First-principles data

Compound	Symmetry	Method	Remark	ω_max(Γ) [cm-1]
Ni3O2F4	Pmn2_1	PET-OMat-S (machine-learned potential)	not the ground state; without LO-TO splitting	535